Calculations on a two-dimensional structure of nickel phosphorus trisulfide (NiPS3) (+4.5% equibiaxial in-plane strain) with PET-OMAD-S (machine-learned potential) yield a lowest optical phonon at the zone centre (negative if imaginary) of 50.92 cm⁻¹.